First-principles data

SOGGA run on TaNb14Rh [P4/mmm], neutral Nb vacancy (site 1 of 5), 32-atom cell finished: electronic density of states near the Fermi level (within about 0.4 eV) = 1.174 states/eV per atom
r2SCAN meta-GGA run on Ti2GaC MAX phase [P63/mmc], V substituting for Ga, 1 in 8 finished: electronic density of states near the Fermi level (within about 0.4 eV) = 0.450 states/eV per atom, near-E_F spin polarization = 5.22 %, total magnetic moment per cell = 2.998 μB, highest spin moment of any atom = 2.271 μB
rVV10 run on Mo2NbTa2S10 [P1] finished: electronic density of states near the Fermi level (within about 0.4 eV) = 0.451 states/eV per atom
HSE06 hybrid DFT run on InPt9Ti2 [P4/mmm] finished: electronic density of states near the Fermi level (within about 0.4 eV) = 0.315 states/eV per atom
mBEEF run on HfCrAs2 [P-3m1], Mo dopant on a Hf site, 1 in 8 finished: electronic density of states near the Fermi level (within about 0.4 eV) = 0.416 states/eV per atom, near-E_F spin polarization = -0.39 %, total magnetic moment per cell = 0.195 μB, highest spin moment of any atom = 3.256 μB
r2SCAN+SOC run on NiAlO4 [Pmmm] finished: electronic density of states near the Fermi level (within about 0.4 eV) = 0.474 states/eV per atom, highest spin moment of any atom = 0.353 μB, maximum on-site orbital magnetic moment (absolute value) = 0.003 μB
HSE06 hybrid DFT run on A15 AlMo3, Bi dopant on an Al site, 1 in 8 finished: electronic density of states near the Fermi level (within about 0.4 eV) = 0.397 states/eV per atom
DFT-LDA run on V2TaHfGe2 [P4mm], Sc dopant on a Hf site, 1 in 4 finished: electronic density of states near the Fermi level (within about 0.4 eV) = 0.492 states/eV per atom
TM run on MoNbN2 [P6_3/mmc] finished: electronic density of states near the Fermi level (within about 0.4 eV) = 0.287 states/eV per atom
DFT (PBEsol) run on Ni4Co5 [I4/mmm], neutral Co monovacancy (next to 6 Co and 6 Ni), 27-atom cell finished: electronic density of states near the Fermi level (within about 0.4 eV) = 1.141 states/eV per atom, near-E_F spin polarization = -61.05 %, total magnetic moment per cell = 30.44 μB, highest spin moment of any atom = 1.772 μB
r2SCAN meta-GGA run on Co2VSi3 [R3m], Ir dopant on a Co site (next to 5 Si and 3 V), 1 in 8 finished: electronic density of states near the Fermi level (within about 0.4 eV) = 0.468 states/eV per atom
r2SCAN meta-GGA run on PdRu3Sc4 [P4/mmm], Ag dopant on a Pd site, 1 in 4 finished: electronic density of states near the Fermi level (within about 0.4 eV) = 0.496 states/eV per atom
DFT (PBEsol) run on Ca2TiPd3Sb4 [P-4m2], neutral Sb-on-Pd antisite (4-fold site), 30-atom cell finished: electronic density of states near the Fermi level (within about 0.4 eV) = 0.486 states/eV per atom, total magnetic moment per cell = 0.000 μB, highest spin moment of any atom = 0.000 μB
r2SCAN+D4+SOC run on Cu3AgSr2Sb4 [P-4m2], neutral Sr monovacancy, 40-atom cell finished: electronic density of states near the Fermi level (within about 0.4 eV) = 0.331 states/eV per atom
r2SCAN+SOC run on Zr4RuN2 [Cmcm], Hf substituting for Zr (next to 2 N and 2 Ru), 1 in 16 finished: electronic density of states near the Fermi level (within about 0.4 eV) = 0.448 states/eV per atom
SCAN+rVV10 run on Pt3Rh [Fmmm] finished: electronic density of states near the Fermi level (within about 0.4 eV) = 1.436 states/eV per atom
r2SCAN meta-GGA run on Ti4Fe4Co3IrIn4 [P-43m] finished: electronic density of states near the Fermi level (within about 0.4 eV) = 0.399 states/eV per atom, excess enthalpy over a mechanical mixture of F-43m TiFeIrIn and F-43m TiFeCoIn = 4.774 meV/atom
vdW-DF-C09 run on MgRh2NiN [P4/mmm], Ga substituting for Ni, 1 in 6 finished: electronic density of states near the Fermi level (within about 0.4 eV) = 0.561 states/eV per atom
GAM run on NiScSi3 [Cmmm], neutral Si monovacancy (site 3 of 3), 50-atom cell finished: electronic density of states near the Fermi level (within about 0.4 eV) = 0.299 states/eV per atom
HSEsol run on GaNi2Mg3 [Fd-3m] finished: electronic density of states near the Fermi level (within about 0.4 eV) = 0.329 states/eV per atom
r2SCAN meta-GGA run on SnRuLa [C2/m], neutral La monovacancy, 36-atom cell finished: electronic density of states near the Fermi level (within about 0.4 eV) = 0.588 states/eV per atom
DFT (PBEsol) run on TiAu3Zn2 [P4/mmm], Mg substituting for Zn, 1 in 8 finished: electronic density of states near the Fermi level (within about 0.4 eV) = 0.525 states/eV per atom, near-E_F spin polarization = 5.86 %, highest spin moment of any atom = 0.647 μB
HSE06 hybrid DFT run on Cu2RhMg3 [P-3m1] finished: electronic density of states near the Fermi level (within about 0.4 eV) = 0.337 states/eV per atom
r2SCAN+SOC run on Al2LaSi2 [I4/mmm], neutral Si-on-Al antisite, 45-atom cell finished: electronic density of states near the Fermi level (within about 0.4 eV) = 0.490 states/eV per atom
r2SCAN meta-GGA run on NbZr4C5 [I4/mmm], Hf dopant on a Nb site, 1 in 5 finished: electronic density of states near the Fermi level (within about 0.4 eV) = 0.188 states/eV per atom
r2SCAN meta-GGA run on In3PtPd2U3 [P-6] finished: electronic density of states near the Fermi level (within about 0.4 eV) = 1.088 states/eV per atom, near-E_F spin polarization = 52.01 %, highest spin moment of any atom = 2.518 μB
EV93 run on Sn3Nb4 [I4/mmm], neutral Sn monovacancy (14-fold site), 35-atom cell finished: electronic density of states near the Fermi level (within about 0.4 eV) = 0.638 states/eV per atom
r2SCAN meta-GGA run on ordered ScAs0.25Sb0.75 [Cmmm], neutral Sb-on-As antisite, 32-atom cell finished: electronic density of states near the Fermi level (within about 0.4 eV) = 0.165 states/eV per atom
r2SCAN+SOC run on Nb5Ti [C2/m] finished: electronic density of states near the Fermi level (within about 0.4 eV) = 1.410 states/eV per atom
DFT (PBEsol) run on ZrGe [Pnma] finished: electronic density of states near the Fermi level (within about 0.4 eV) = 0.307 states/eV per atom
HSE06 hybrid DFT run on Sn2Rh [I4/mcm], Ni dopant on a Sn site, 1 in 16 finished: electronic density of states near the Fermi level (within about 0.4 eV) = 0.366 states/eV per atom
HSE06 hybrid DFT run on Au3Ni [P4/mmm] finished: electronic density of states near the Fermi level (within about 0.4 eV) = 0.418 states/eV per atom